1. PtNi2Te3Se3 (R3): rev-vdW-DF2 formation enthalpy -0.30 eV per atom
2. orthorhombic C2Mn4PtV (Immm, #71): GGA-PBEsol formation enthalpy -0.27 eV per atom
3. tetragonal CoPdTi4 (P4/mmm, #123): HSE (remark: doubtful: it includes the strain energy of another functional's geometry) formation enthalpy -0.42 eV per atom
4. Sn4PtS3Se7 (Cm): HSE (remark: doubtful: it includes the strain energy of another functional's geometry) formation enthalpy -0.41 eV per atom
5. hexagonal PtSnY (P-62m, #189): GGA-PBEsol formation enthalpy -1.14 eV per atom
6. rhombohedral MgO6Si2Sn (R3, #146), two-dimensional crystal, 1 ML: DFT-LDA (remark: doubtful: it includes the strain energy of another functional's geometry) formation enthalpy -2.64 eV per atom
7. monoclinic Bi5SbSe2Te7 (Cm, #8), two-dimensional crystal, 1 ML: r2SCAN+D3(BJ) formation enthalpy -0.23 eV per atom
8. V4AuC2S (P-6m2): SevenNet-0 (machine-learned potential) formation enthalpy -0.57 eV per atom